formula & space group & system & method & remark & result \\
\hline
wurtzstannite copper zinc silicon selenide & - & Zn monovacancy, defect formation energy minimized over growth conditions & r2SCAN with HSE06 band edges & further charges may be stable & formation energy with the Fermi level at midgap 0.38 eV \\
HgIn4As4Se & R3m & La on Hg's site, in the growth that favours it most & r2SCAN+rVV10 with HSE06 band edges & - & formation energy E$_f$ of the defect with charge +1 for a Fermi level at the top of the valence band 1.20 eV; formation energy E$_f$ of the defect with charge 0 for a Fermi level at the top of the valence band 1.50 eV \\
LiVO$_5$Te & No. 19 & Mo incorporated on the vanadium sublattice & r2SCAN with HSE06 band edges & further charges may be stable & E(1+/0) - E$_{VBM}$ 2.50 eV; donor ionization energy (1+/0) 1.52 eV \\
aluminum nitride & - & H in an interstitial position neighboring Ga incorporated on the Al sublattice & HSE & - & E(1+/1-) - E$_{VBM}$ 3.21 eV; E$_{CBM}$ - E(1+/1-) 2.39 eV \\
BaSnP$_2$O$_8$ & No. 12 & Cl incorporated on the O sublattice, 4i, frac. coords. 0.31 0 0.88, growth conditions minimizing the defect's E$_{form}$ & r2SCAN with HSE06 band edges & - & formation energy E$_f$ of the defect with charge +1 for a Fermi level at the top of the valence band -2.08 eV; formation energy E$_f$ of the defect with charge 0 for a Fermi level at the top of the valence band 2.45 eV; formation energy E$_f$ of the defect with charge -1 for a Fermi level at the top of the valence band 6.46 eV \\
C12H14O16Zn3 & P-1 & - & r2SCAN+rVV10 & - & energy cost of exfoliation per unit area (ΔE$_{exf}$) 18.5 meV/Å²; exfoliation energy per atom 25 meV atom⁻¹; monolayer ionization potential 6.69 eV; electron affinity (EA) of a single layer 1.65 eV \\
Cr$_2$BiCaO$_8$ & No. 119 & (101)-oriented surface, O-terminated, with CrO and 2 O beneath & r²SCAN & - & E$_{vac}$ − E$_F$ 6.05 eV \\
Fe$_{21}$Mn$_2$B$_6$ & No. 225 & (110)-oriented surface, Mn$_2$Fe$_7$B$_2$-terminated, with Fe beneath & r²SCAN & - & E$_{vac}$ − E$_F$ 4.38 eV \\
chalcostibite-type copper antimony diselenide & - & Se antisite on the Sb site, defect formation energy minimized over growth conditions & r2SCAN+rVV10 with HSE06 band edges & - & formation energy E$_f$ of the defect with charge -1 for a Fermi level at the top of the valence band 1.92 eV \\
BaIr2In9 & P6/mmm & (10-10) surface, ending in BaIn over 2 In & r²SCAN & - & E$_{vac}$ − E$_F$ 3.65 eV \\
KHICl & No. 6 & - & r2SCAN+rVV10 & - & volume per atom 35.2 Å³/atom \\
Ce$_3$IBr$_7$ & No. 156 & - & r2SCAN+rVV10 & - & magnetic polarization J 0.11 T; spin polarization ratio at the Fermi level 100 % \\
SnGeO4 & Cmmm & Tm on Sn's site, in the growth that favours it most & r2SCAN with HSE06 band edges & further charges may be stable & formation energy E$_f$ of the defect with charge 0 for a Fermi level at the top of the valence band 3.01 eV; formation energy E$_f$ of the defect with charge -1 for a Fermi level at the top of the valence band 3.79 eV \\
Zn$_2$Cu$_2$Ca$_3$As$_4$ & No. 164 & Cu antisite on the Zn site & r2SCAN with HSE06 band edges & Its formation energy is below zero at every Fermi level, so either the crystal takes up this defect in bulk, or a competing phase that would limit it isn't listed & acceptor ionization energy (0/1-) 0.01 eV; E$_{CBM}$ - E(0/1-) 0.66 eV \\
indium(III) selenide & No. 9 & Fe incorporated on the In sublattice, Wyckoff position 4a (0.03, 0.26, 0.5) & r2SCAN+rVV10 with HSE06 band edges & - & zero-phonon line energy E$_{ZPL}$ for capture of a hole by the defect with charge -1 1.08 eV; Franck–Condon relaxation energy on hole trapping by the -1 charge state 0.18 eV; mean energy of the phonons coupled to hole capture by a centre of charge -1 21 meV; lower limit of the Huang-Rhys parameter for hole capture at q = -1 8.8; classical activation energy for non-radiative capture of a hole by the defect with charge -1 1.13 eV; vertical emission energy for radiative hole capture by the -1 state 0.90 eV \\
yttrium fluoride & No. 176 & Zr incorporated on the Y sublattice, defect formation energy minimized over growth conditions & r2SCAN with HSE06 band edges & - & formation energy with the Fermi level at midgap -1.30 eV \\